Crystal; Symmetry; Method; Formation energy [eV per atom]
A15 Cr3Pt; Pm-3n; MS0; 0.17
TiCr3; Immm; TM; 0.07
CaTiZnGa; F-43m; PBEsol; -0.12
YRu6P4; P-6m2; AM05; -0.84